First-principles data

| compound | space group | functional | result | lab value |
|---|---|---|---|---|
| CaPm30PtN30 | R-3 | r2SCAN meta-GGA | density 7.96 g/cm³; energy above competing phases 45 meV/atom | - |
| TaNiPd2 | I4/mmm, no. 139 | r2SCAN meta-GGA | density 13.23 g/cm³; energy above competing phases 42 meV/atom; cohesive energy 5.60 eV/atom; states at Fermi level 0.37 per eV per atom | - |
| MnAl2 | C2/c, no. 15 | r2SCAN meta-GGA | density 4.27 g/cm³; energy above competing phases 32 meV/atom; cohesive energy 3.70 eV/atom; states at Fermi level 0.34 per eV per atom | - |
| CdAlSbTe | R3m | HSE06+D3 | density 5.16 g/cm³ | - |
| Hf8Ti24CuC20S16 | R3m, no. 160 | r2SCAN meta-GGA | density 6.13 g/cm³; energy above competing phases 71 meV/atom; cohesive energy 6.58 eV/atom; states at Fermi level 0.30 per eV per atom | - |
| ZnNiP2S6 | P2/m | r²SCAN+rVV10 | density 3.28 g/cm³; energy above competing phases 4 meV/atom; cohesive energy 3.69 eV/atom | - |
| Al | P-3m1 | r2SCAN meta-GGA | density 2.69 g/cm³; energy above competing phases 52 meV/atom; cohesive energy 3.54 eV/atom; states at Fermi level 0.36 per eV per atom | Al (Fm-3m): cohesive energy 3.34 eV per atom (at 0 K); Al (cubic, Fm-3m): density 2.7 g/cm³ (293 K) |
| Mg12Zn3MoTe16 | I-42m, no. 121 | r²SCAN+rVV10 | density 4.22 g/cm³; energy above competing phases 98 meV/atom; cohesive energy 3.07 eV/atom | - |
| Na8Zr18N27 | P-3m1 | r2SCAN meta-GGA | density 5.22 g/cm³; energy above competing phases 40 meV/atom; cohesive energy 6.10 eV/atom; states at Fermi level 0.25 per eV per atom | - |
| RuPt4Ga2 | Ibam, no. 72 | r2SCAN meta-GGA | density 16.11 g/cm³; energy above competing phases 163 meV/atom; cohesive energy 5.29 eV/atom; states at Fermi level 0.46 per eV per atom | - |
| Li2HfTe3 | C2/m, no. 12 | r²SCAN+rVV10 | density 6.23 g/cm³; energy above competing phases 20 meV/atom; cohesive energy 3.97 eV/atom | - |
| Cd2SeS | I41/amd, no. 141 | r²SCAN+rVV10 | density 6.54 g/cm³; energy above competing phases 57 meV/atom; cohesive energy 2.81 eV/atom | - |